Computed values

Ba2Sr3CaSi2O10 [Cmmm] | HSE06 hybrid DFT | volume per atom 14.6 Å³ per atom
Zr6Al2N [Fm-3m] | r2SCAN meta-GGA (remark: the magnetic order is undecided) | largest atomic magnetic moment 0.05 μB | μ0M 0.06 T | spin polarization ratio at the Fermi energy (absolute value) 49 %
Cs2KNbF6 [I4/mmm] | HSE06 hybrid DFT | calculated lowest direct bandgap 2.24 eV
CdCl2 [Pnnm] | r²SCAN+rVV10 | enthalpy of formation -1.41 eV/atom; vs measured: CdCl2 (C19, R-3m): formation enthalpy -391.5 kJ/mol (298.15 K)